DFT results

LuCrB4 in Pbam | r²SCAN, quasi-harmonic to first order | mean linear thermal expansion at 300 K by r2SCAN 5.9 10⁻⁶/K | mean linear thermal expansion from 300 to 1000 K by r2SCAN 7.8 10⁻⁶/K | mean Grüneisen parameter at 300 K by r2SCAN 1.30 | thermal pressure coefficient at 300 K by r2SCAN 3.59 MPa/K